[r2SCAN+rVV10] Nb3OBr7 (P3m1): convex hull distance ΔE_hull = 75 meV atom⁻¹, atomisation energy per atom = 4.33 eV/atom, crystal density = 5.31 g/cm3
[r2SCAN+U] Sr2La2MgMnO8 (Pmm2): formation enthalpy = -3.17 eV/atom
[r2SCAN+U] NiP3O9 (#2): electric field gradient Vzz at Ni = 1.21 ×10²¹ V/m², ηQ(Ni) = 0.25, abs(CQ) for Ni = 4.74 MHz, Ni NQR frequency ν_NQR (highest line) = 2.40 MHz
[r²SCAN] La2Ni3PdP4 (P-4m2): calculated band gap = 0.00 eV
[r2SCAN+U] MgMnTi(PO4)3 (#9): valence band edge splitting ΔEv between spin channels = 0.97 eV, width of the fully spin-polarized energy window above the CBM = 1.02 eV
[r2SCAN+rVV10] In2Bi3 (#1): formation enthalpy = 0.08 eV/atom
[r²SCAN] LaPd4Cu (#187): unscreened free-carrier plasma energy ħω_p = 3.73 eV, lowest bare plasma energy over all polarisations = 3.56 eV, lowest plasmon excitation energy = 7.82 eV, quasi-static Q_LSPR (−ε1/ε2) at 633 nm = 0.05, solar absorptivity of the opaque material = 41 %, light transmittance τv of a 10 nm layer = 20 %
[r2SCAN+rVV10] AgCN4H4 (P-1): elastic stiffness C24 = -1.3 GPa, elastic stiffness C25 = -2.4 GPa, elastic stiffness C26 = 2.8 GPa, elastic stiffness C34 = 1.2 GPa, elastic stiffness C35 = 0.6 GPa, elastic stiffness C36 = -0.4 GPa
[r²SCAN] ScCoNiSi2 (#119): plasma energy = 4.98 eV, rms band velocity at the Fermi level = 5.59 ×10⁵ m/s, electrical resistivity times electron MFP = 11.4 ×10⁻¹⁶ Ω m², minimum plasma frequency = 4.35 eV, max. plasma freq. = 6.03 eV, product of bulk resistivity and mean free path (ρ0λ) along the optimal axis = 7.98 ×10⁻¹⁶ Ω m²
[r2SCAN+U shifted to the HSE06 gap] GdCo3O6 (#12): refractive index at 589 nm normal to the ab plane = 2.23, refractive index at 589 nm for light polarized along a = 2.35, index of refraction for b-polarized light (589 nm) = 2.35
[r2SCAN+rVV10] NaLi2NpBr8 (#2): electron effective mass = 30.00 m0
[r2SCAN+rVV10] Rb6I3BrCl2 (#12): convex hull distance ΔE_hull = 14 meV atom⁻¹, atomisation energy per atom = 3.05 eV/atom, crystal density = 3.42 g/cm3, E_form (SOC) = -1.925 eV/atom